First-principles data

Calculations on cubic barium titanium tin oxide (Ba2TiSnO6) (No. 225) with DFT-r2SCAN yield a shear modulus G of 108 GPa, a tensile modulus of 267 GPa, a Poisson ratio of 0.24, a volumetric mass density of 6.66 g/cc, a B of 169 GPa and an A_U of 0.04. Calculations on tetragonal WRhPt2 intermetallic (No. 119) with DFT-r2SCAN yield a zz component of the W electric-field-gradient tensor in its principal axis system of 1.95 ×10²¹ V/m², a η of the EFG at W of 0.00, a zz component of the Rh electric-field-gradient tensor in its principal axis system of -1.55 ×10²¹ V/m² and a η of the EFG at Rh of 0.00. Calculations on orthorhombic PtGa2Al intermetallic (No. 63) with DFT-r2SCAN yield a density of states at the Fermi level with spin-orbit coupling of 0.26 per eV per atom. Calculations on orthorhombic Br1 Np1 Se1 (No. 59) with r2SCAN+rVV10 yield a magnetic moment per atom of 0.00 μB per atom. With DFT-r2SCAN, we obtain for monoclinic cobalt palladium selenide (Co2PdSe4) (No. 12) a formation energy per atom of -0.30 eV atom⁻¹. With DFT-r2SCAN, we obtain for monoclinic O1 Si2 Sr6 (No. 14) a Si 3p PDOS per atom integrated over occupied states of 4.4, an occupied Si 3p band centre relative to the VBM of -1.45 eV, an O 2p PDOS per atom integrated over occupied states of 5.4 and an occupied O 2p band centre relative to the VBM of -4.45 eV. With DFT-HSE06, we obtain for PrNiO3 perovskite (No. 62) (remark: 4f moments left out) a maximum absolute local magnetic moment on Ni (atomic-sphere integration) of 1.19 Bohr magnetons. Calculations on SrSnB2S6 (R-3) with DFT-r2SCAN yield an avg. Bader vol. (Sr) of 19.8 Å³, an avg. Bader vol. (Sn) of 15.1 Å³, an avg. Bader vol. (B) of 4.4 Å³ and an avg. Bader vol. (S) of 30.4 Å³. With DFT-r2SCAN, we obtain for Y6PaO12 (R-3) a nearest-neighbour bond length d(Pa–O) of 2.17 angstrom and a nearest-neighbour bond length d(Y–O) of 2.23 angstrom. With DFT-r2SCAN, we obtain for HfNiAs2 (P4/nmm) a nearest-neighbour bond length d(Ni–As) of 2.37 angstrom, a nearest-neighbour As–As distance of 2.68 angstrom and a nearest-neighbour bond length d(Hf–As) of 2.83 angstrom. Calculations on tetragonal Au2AgIn intermetallic (No. 139) with DFT-r2SCAN yield a gold 5d density of states at the Fermi energy per eV per gold atom of 0.077, a silver 4d density of states at the Fermi energy per eV per silver atom of 0.051, an indium 5s density of states at the Fermi energy per eV per indium atom of 0.14 and an indium 5p density of states at the Fermi energy per eV per indium atom of 0.39. With r2SCAN+rVV10, we obtain for orthorhombic calcium indium nitride (Ca4InN) (No. 63) a ⟨q_Bader⟩(Ca) of 1.27 e, a ⟨q_Bader⟩(In) of -2.96 e and a ⟨q_Bader⟩(N) of -2.10 e.